{"formula": "tetragonal ZrNiCu", "sg": "I4mm", "xc": "MACE-MPA-0 (machine-learned potential)", "remark": "without LO-TO splitting", "highest optical phonon frequency at Γ [1/cm]": 202}
{"formula": "cubic Sr2Sn", "sg": "Fm-3m", "xc": "DFT (PBEsol)", "harmonic mean of the directional hole effective masses [m₀]": 0.443, "G_VRH [GPa]": 16.26, "isotropic Young's modulus in the Voigt–Reuss–Hill (VRH) scheme [GPa]": 40.60, "elastic constant C11 [GPa]": 54.97, "elastic constant C12 [GPa]": 12.85}
{"formula": "orthorhombic CoNi3V2Si6", "sg": "Fmm2", "xc": "r2SCAN meta-GGA", "ΔHf [eV per atom]": -0.39}
{"formula": "Zr2TiS5Se", "sg": "Cm", "xc": "r2SCAN+rVV10", "harmonic mean of the directional hole effective masses [m₀]": 0.430}